Computed values

| Formula | Space group | System | Theory | Remark | Result |
|---|---|---|---|---|---|
| hcp Sc | P63/mmc | - | PET-OMAD-S (machine-learned potential) | - | lowest q = 0 optical phonon frequency ν_opt (minus sign if imaginary) 135.3 cm^-1 |
| tetragonal silicon disulfide | - | +1.6% (001) biaxial strain, out-of-plane dimension fixed | PET-OMAD-S (machine-learned potential) | - | lowest q = 0 optical phonon frequency ν_opt (minus sign if imaginary) 108.0 cm^-1 |
| CoAg2Cu | Pmm2 | - | PET-OMat-S (machine-learned potential) | - | lowest q = 0 optical phonon frequency ν_opt (minus sign if imaginary) 71.90 cm^-1 |
| BC2N | Pmm2 | +4.5% strain along the [010] axis, no transverse cell relaxation | DFT (PBE) | - | lowest q = 0 optical phonon frequency ν_opt (minus sign if imaginary) 503.5 cm^-1; relative permittivity εr (electronic contribution, averaged over directions) 6.140 |
| Ba2ZrTiO6 | Amm2 | - | rigid-ion Morse (force field) | doubtful | lowest q = 0 optical phonon frequency ν_opt (minus sign if imaginary) 104.3 cm^-1 |
| PtMnO4 | Cmmm | - | PET-OMat-S (machine-learned potential) | - | lowest q = 0 optical phonon frequency ν_opt (minus sign if imaginary) -70.05 cm^-1 |
| ZrVN2 | P-3m1 | biaxially strained by -1.5% in the (0001) plane | DFT (PBEsol) | - | lowest q = 0 optical phonon frequency ν_opt (minus sign if imaginary) 190.0 cm^-1 |
| Pb2SSe | R-3m | biaxially strained by +1.5% in the (0001) plane | DFT (PBE) | - | lowest q = 0 optical phonon frequency ν_opt (minus sign if imaginary) 32.38 cm^-1 |